Computed values

hydroxylated anatase TiO2(001), with 4.7 terminal OH per nm², surface O atom (bonded to 3 Ti; 1.9 Å below the surface's top heavy atom; one of 9 alike) / r2SCAN+rVV10 (remark: the real surface's full reconstruction is left out) / shortest bond length O-Ti 1.94 Å / longest bond length O-Ti 2.00 Å
(111) surface of TiN with a full oxygen overlayer where the next nitrogen layer would lie and hydrogen on every third oxygen atom, surface O atom (bonded to 3 Ti; 0.1 Å below the adsorbate-free surface's top heavy atom) beside intact adsorbed MoCl5, surface concentration Γ = 1.08 nm⁻² / r2SCAN+rVV10 (remark: an idealized termination; may be in another magnetic state; a bond of the surface opens) / shortest bond length O-Ti 1.88 Å / longest bond length O-Ti 2.00 Å